DFT (r2SCAN) predicts that SrNb2O3(PO4)2 in R-3m has a hole eff. mass (ab plane) of 3.0 m_0 and a hole mass parallel to the c-axis of 2.6 m_0.
r²SCAN+U+rVV10 predicts that trigonal CsMo3I3Cl4 in P-31c has an energy spacing of the two uppermost valence bands of 0.00 eV.
DFT (r2SCAN) gives orthorhombic Mg2Hf3Zn2 in Cmmm an optical dielectric constant (real part, 633 nm) of -8.3 and an Im(ε) at 633 nm of 27.
DFT (r2SCAN) gives Fe2IrPd in P4/mmm a ρλ product along the least favorable axis of 20.4 ×10⁻¹⁶ Ω m².
r²SCAN+rVV10 predicts that rhombohedral Cu4GaTe5 in R3m has an optical dielectric constant (real part, 633 nm) of 0.34 and an Im(ε) at 633 nm of 3.3.
r²SCAN+rVV10 predicts that VSbSe3 in Pnma has a closest V–Se contact distance of 2.42 Å and a closest Sb–Se contact distance of 2.63 Å.
DFT (r2SCAN) gives orthorhombic Ti3Ir2CuGa2Al in Amm2 a closest Cu–Al contact distance of 2.48 Å, a closest Cu–Ga contact distance of 2.49 Å, a closest Ir–Al contact distance of 2.59 Å and a closest Ti–Ir contact distance of 2.66 Å.
DFT (r2SCAN) predicts that cubic HfMnCu4 in F-43m has an optical dielectric constant (real part, 633 nm) of -5.0 and an Im(ε) at 633 nm of 24.
DFT (r2SCAN) predicts that rhombohedral Ca2Ir3Si in R-3m has a shear modulus μ of 65.7 GPa, a Young's modulus (Y) of 173 GPa, a Poisson ratio of 0.32, a volumetric mass density of 11 g/cc, a K of 160 GPa and an A^U of 0.42.
r²SCAN+U gives Cs4Mn2PdF12 in I41/amd a separation of the two highest valence bands in the VBM spin channel of 0.00 eV.
DFT (r2SCAN) predicts that tetragonal SrSeO4 (strontium selenate) in I41/a has an in-plane electron effective mass m*_ab of 0.54 m_0 and an electron effective mass along c of 0.55 m_0.
DFT (r2SCAN) gives tetragonal PdAg2Au in I4/mmm a ΔE_f of -0.12 eV atom⁻¹.